ZrO$_{2}$ in the antipolar orthorhombic phase, space group Pbca (No. 61), clamped to the polar phase's (001) plane at +3% biaxial strain, in its own lowest orientation | r2SCAN+rVV10 | Bader charge of Zr (average) 2.69 e | Bader charge of O (average) -1.34 e